DFT results

Formula	Space group	System	Method	Remark	Result	experimental value
HgInPSe	R3m	-	DFT-PBEsol	-	C44 19.19 GPa; Poisson's ratio (Hill) 0.330; vL (polycrystal) 3.675 km/s; S-wave velocity of the polycrystalline material 1.850 km/s; Debye temperature from elastic constants 205.9 K	-
CsMnBr3	P63/mmc	+2% biaxial strain in the (0001) plane	HISS	not the ground state	hole eff. mass (directional harmonic avg.) 1.035 m_0; largest atomic spin magnetic moment 4.658 Bohr magnetons	unstrained CsMnBr3 (CsNiCl3 type, P63/mmc): ordered moment 3.5 μB (for Mn, 4.5 K)
C14H8Te2	P2_1/c, no. 14	-	r²SCAN+D4	without LO-TO splitting	highest optical phonon frequency at Γ 3193 1/cm	-
AlCo5Ga4	P4/mmm, no. 123	-	HSE12s+SOC	doubtful: the cells may be in different spin or electronic states, so their differences needn't come from the stated change	mean density of states in a window of roughly ±0.2 eV centred on EF 0.258 states/eV per atom	-